Ca4Pd3Ga (space group Pmm2) | r2SCAN | imaginary dielectric function ε2 (interband only) at 3 eV: 6.1 | imaginary dielectric function ε2 (interband only) at 5 eV: 3.9
tetragonal GePd4Si3Y2 (space group P-4m2, #115) | r2SCAN | imaginary dielectric function ε2 (interband only) at 3 eV: 7.5 | imaginary dielectric function ε2 (interband only) at 5 eV: 7.4
tetragonal ScSnZr (space group P4/nmm, #129) | r2SCAN | imaginary dielectric function ε2 (interband only) at 3 eV: 10 | imaginary dielectric function ε2 (interband only) at 5 eV: 8.5
rhombohedral Al2MgPd4Y (space group R-3m, #166) | r2SCAN | imaginary dielectric function ε2 (interband only) at 3 eV: 6.0 | imaginary dielectric function ε2 (interband only) at 5 eV: 5.3
orthorhombic Ga3IrSc2 (space group Fmmm, #69) | r2SCAN | imaginary dielectric function ε2 (interband only) at 0.5 eV: 47 | imaginary dielectric function ε2 (interband only) at 0.75 eV: 34 | imaginary dielectric function ε2 (interband only) at 1 eV: 26 | imaginary dielectric function ε2 (interband only) at 1.25 eV: 24 | imaginary dielectric function ε2 (interband only) at 1.5 eV: 22 | imaginary dielectric function ε2 (interband only) at 2 eV: 23
orthorhombic Ag2Cu3In8 (space group Cmmm, #65) | r2SCAN | imaginary dielectric function ε2 (interband only) at 3 eV: 6.1 | imaginary dielectric function ε2 (interband only) at 5 eV: 3.2
ErP (space group Fm-3m) | r2SCAN | imaginary dielectric function ε2 (interband only) at 0.5 eV: 1.0 | imaginary dielectric function ε2 (interband only) at 0.75 eV: 0.90 | imaginary dielectric function ε2 (interband only) at 1 eV: 7.8 | imaginary dielectric function ε2 (interband only) at 1.25 eV: 11 | imaginary dielectric function ε2 (interband only) at 1.5 eV: 11 | imaginary dielectric function ε2 (interband only) at 2 eV: 10
hexagonal CuMg3Y2 (space group P6_3/mmc, #194) | r2SCAN | imaginary dielectric function ε2 (interband only) at 3 eV: 9.8 | imaginary dielectric function ε2 (interband only) at 5 eV: 4.9
orthorhombic Ag2Au (space group Immm, #71) | r2SCAN | imaginary dielectric function ε2 (interband only) at 0.5 eV: 25 | imaginary dielectric function ε2 (interband only) at 0.75 eV: 37 | imaginary dielectric function ε2 (interband only) at 1 eV: 16 | imaginary dielectric function ε2 (interband only) at 1.25 eV: 6.6 | imaginary dielectric function ε2 (interband only) at 1.5 eV: 3.6 | imaginary dielectric function ε2 (interband only) at 2 eV: 1.5
TlInBi (space group P-6m2) | r2SCAN+rVV10 | imaginary dielectric function ε2 (interband only) at 3 eV: 14 | imaginary dielectric function ε2 (interband only) at 5 eV: 3.1
tetragonal AuInNb2 (space group I4/mmm, #139) | r2SCAN | imaginary dielectric function ε2 (interband only) at 0.5 eV: 52 | imaginary dielectric function ε2 (interband only) at 0.75 eV: 19 | imaginary dielectric function ε2 (interband only) at 1 eV: 20 | imaginary dielectric function ε2 (interband only) at 1.25 eV: 19 | imaginary dielectric function ε2 (interband only) at 1.5 eV: 20 | imaginary dielectric function ε2 (interband only) at 2 eV: 20
tetragonal Co5Sc4Ti (space group P4/mmm, #123) | r2SCAN | imaginary dielectric function ε2 (interband only) at 0.5 eV: 31 | imaginary dielectric function ε2 (interband only) at 0.75 eV: 22 | imaginary dielectric function ε2 (interband only) at 1 eV: 16 | imaginary dielectric function ε2 (interband only) at 1.25 eV: 14 | imaginary dielectric function ε2 (interband only) at 1.5 eV: 13 | imaginary dielectric function ε2 (interband only) at 2 eV: 17